Simulation summary

DFT-HSE06 predicts that monoclinic ordered Cs0.4K0.2Li0.4I in C2/m has a calculated Eg of 4.81 eV.

r²SCAN+rVV10 predicts that rhombohedral Pt3Se2 in R32 has a net magnetic moment μ of 0.00 μB per atom.

DFT-r2SCAN gives orthorhombic CuIn2GeO6 in Pnma a ΔEf of -1.61 eV atom⁻¹.

spin-polarised G₀W₀@HSE06 (with r²SCAN+U's spin-orbit coupling added) gives orthorhombic CrSeI in Pmmn (start: HSE06) a QP band gap Eg (G0W0/HSE06, with SOC) of 1.32 eV, a CBM spin splitting (G0W0+SOC, HSE06 starting point) of 1.35 eV and an offset of the lowest unoccupied d level above the conduction band edge from HSE06-based G₀W₀ including spin-orbit coupling of 0.00 eV.

DFT-r2SCAN gives orthorhombic Fe3CrO8 in Cmmm (remark: the magnetic order is undecided) a largest atom-resolved magnetic moment of 3.02 μ_B, a magnetic polarization J of 0.20 T, a Fermi-level spin polarization magnitude of 100 % and a FM stabilisation energy against the most favourable competing order of -98 meV per magnetic atom.

DFT-r2SCAN predicts that Ta2MoFe6 in I41/amd has a calculated Eg of 0.00 eV.

DFT-r2SCAN predicts that a cubic Fe2TiSi(110) slab in Fm-3m (no spin) has a WF of 4.42 eV.

DFT-r2SCAN predicts that orthorhombic Mn3Fe in Immm has a mass per unit volume of 7.28 g/cc, a formation energy with respect to competing phases of 47 meV per atom, a cohesive energy of 3.54 eV atom⁻¹ and a total DOS at the Fermi energy of 0.76 per eV per atom.